DFT results

Cs2NiF6 (cesium hexafluoronickelate(IV)) (space group No. 225) was studied in r²SCAN+U shifted to the HSE06 gap, where its photon energy hν at the 10 per micron onset of direct absorption equals 5.17 eV, its coefficient of direct absorption for 589 nm light equals 0.00 per μm and its ideal solar conversion efficiency of a 0.5 micron thick PV cell without phonon-assisted absorption equals 0.0 %.
Within r²SCAN, Mn3Ru (space group No. 71) is found to have a partial DOS of Mn 3d states at E_F per eV and Mn atom of 0.32 and a partial DOS of Ru 4d states at E_F per eV and Ru atom of 0.48.
Ni3Cu3Zn2B (space group No. 189) was studied in r²SCAN, where its unscreened free-electron (Drude) plasma energy equals 5.27 eV, its smallest principal Drude plasma energy ħω_p equals 4.93 eV, its lowest plasmon energy ħω_pl equals 13.83 eV, its fraction of incident sunlight absorbed by an opaque specimen equals 39 %, its visible light transmittance of a 10 nm film equals 19 % and its hyperbolic window width equals 0.00 eV.
Sr2MgZn2Sn2(PO4)4 (space group P1) was studied in r²SCAN, where its elastic constant C44 equals 34.0 GPa, its elastic constant C55 equals 30.1 GPa, its elastic constant C66 equals 28.3 GPa, its elastic constant C14 equals 1.9 GPa, its elastic constant C15 equals 4.6 GPa and its elastic constant C16 equals -2.7 GPa.
Na2Se2 (space group P63/mmc) was studied in HSE06, where its calculated minimum vertical gap between the valence and conduction bands equals 1.42 eV, its calculated fundamental gap including spin–orbit effects equals 1.27 eV and its calculated lowest direct bandgap including spin-orbit interaction equals 1.27 eV.
SrCaZnGa (space group No. 38) was studied in r²SCAN, where its hyperbolic window width equals 0.00 eV and its interband ε_2 averaged over 800–2500 nm equals 30.
Ba2PuNbO6 (space group No. 12) was studied in r²SCAN shifted to the HSE06 gap, where its long-wavelength index of refraction equals 2.33, its high-frequency dielectric constant equals 5.42, its real part of the complex refractive index at 589 nm equals 2.69, its birefringence in the long-wavelength limit equals 0.158, its optical birefringence at 589 nm equals 0.520 and its photon energy hν at the 1 per micron onset of direct absorption equals 1.80 eV.
GaTi4Se4S4 (space group No. 216) was studied in r²SCAN, where its E_f equals -1.4 eV per atom.
Within r²SCAN, W7Mo4Cr (space group No. 1) is found to have a V/N of 16 Å³/atom.
Mg3VI8 (space group No. 166) was studied in r²SCAN+U+rVV10, where its conduction-band effective mass equals 2.00 m0.
Within r²SCAN, Ag2CdSiS4 (space group No. 31) is found to have a modulus of rigidity of 16.2 GPa, a Young's modulus of 44.7 GPa, a lateral contraction ratio ν of 0.38, a density of 4.52 g/cc, a bulk modulus of 60.3 GPa and a universal anisotropy index (5G_V/G_R + K_V/K_R − 6) of 0.33.
CsTl5Br6 (space group No. 12) was studied in r²SCAN+rVV10, where its V/N equals 38 Å³/atom.
Gd7Ti8O26 (space group P1) was studied in r²SCAN+U, where its electron effective mass along a direction 8° from [10−1] equals 15 m0, its electron effective mass along a direction 17° from [101] equals 20 m0 and its effective mass of electrons (8° from the normal to the a–c plane) equals 37 m0.
Within r²SCAN, NiIr (space group No. 187) is found to have a color coordinate L* of 86, an a* of -2, a b* of 1 and a C* of 3.
Within r²SCAN, BaSn2O3 (space group Imma) is found to have a hole effective mass along b of 0.30 m0, a hole effective mass along the a axis of 0.40 m0 and a hole mass parallel to the c-axis of 1.5 m0.
Within r²SCAN, NiRhPt2 (space group No. 123) is found to have an intraband plasma frequency of 6.73 eV, a square root of the mean-square Fermi velocity of 4.38 ×10⁵ m/s, a ρ_0λ product of 5.36 ×10⁻¹⁶ Ω m², a lowest plasma frequency ω_p of 6.58 eV, a largest intraband plasma frequency of 6.81 eV and a resistivity–mean free path product along the best axis of 5.32 ×10⁻¹⁶ Ω m².
RaCe2S3 (space group No. 164) was studied in r²SCAN+rVV10, where its NN Ce–S separation equals 2.91 Å and its NN Ra–S separation equals 3.21 Å.
Within r²SCAN shifted to the HSE06 gap, NaAlMo2O8 (sodium aluminum molybdate) (space group No. 164) is found to have a long-wavelength index of refraction of 1.92, a high-frequency dielectric constant of 3.67, a real part of the complex refractive index at 589 nm of 1.96, a birefringence in the long-wavelength limit of 0.041, an optical birefringence at 589 nm of 0.043 and a ν_d of 29.
La3Sc7Pt4 (space group No. 12) was studied in r²SCAN, where its n(La 5d) per atom summed over filled states equals 2.5, its occupied La 5d band center relative to the Fermi level equals -1.64 eV, its n(La 4f) per atom summed over filled states equals 0.1, its occupied La 4f band center relative to the Fermi level equals -1.64 eV, its n(Sc 3d) per atom summed over filled states equals 1.8 and its occupied Sc 3d band center relative to the Fermi level equals -1.57 eV.
Within r²SCAN+rVV10, RbTlCaBr6 (space group No. 163) is found to have an E_above_hull of 29 meV atom⁻¹, an energy of cohesion of 3.05 eV per atom, a density of 4.04 g/cc and a formation energy per atom including spin-orbit coupling of -1.450 eV per atom.
CsMgH3 (space group No. 166) was studied in r²SCAN, where its dE_g/dP equals 117 meV/GPa, its calculated bandgap volume deformation potential α_V equals -2.93 eV, its calculated volume deformation potential of the minimum direct band gap equals -2.95 eV and its bulk modulus equals 24.9 GPa.
Within r²SCAN, ScRh2Sn (space group P4/mmm) is found to have a V/N of 16 Å³/atom.
Within r²SCAN, SrUO4 (strontium uranate) (space group No. 57) is found to have a splitting of the top two valence bands of 0.00 eV.
Pd3InBi2 (space group Cmcm) was studied in r²SCAN, where its n(Pd 4d) per atom summed over filled states equals 9.3, its occupied Pd 4d band center relative to the Fermi level equals -3.20 eV, its n(In 5s) per atom summed over filled states equals 1.3, its occupied In 5s band center relative to the Fermi level equals -5.62 eV, its n(In 5p) per atom summed over filled states equals 1.8 and its occupied In 5p band center relative to the Fermi level equals -3.03 eV.